DFT results

| crystal | symmetry | system | method | remark | me* [m_0] |
|---|---|---|---|---|---|
| Be4Zn2Se5Te | P3m1 | - | DFT (r2SCAN) | - | 0.24 |
| Cu2SrSe2 | P-3m1 | - | LDA (VWN) | - | 0.07 |
| SrB2PtO6 | R-3 | biaxially strained by -3.6% in the (0001) plane | DFT-PBEsol | - | 2.35 |
| KTlAu2I4 | I222 | - | DFT (LDA) | doubtful | 0.60 |
| C3H12BN | R3m | at 3 GPa | rVV10 | - | 1.44 |
| CaMoS4 | I41/a | - | DFT-PBEsol | - | 0.85 |
| BaTiS4 | C2/c | +1% biaxial strain in the (100) plane | DFT (r2SCAN) | doubtful | 2.71 |
| CaZrIrAl | F-43m | - | rSCAN | doubtful | 0.30 |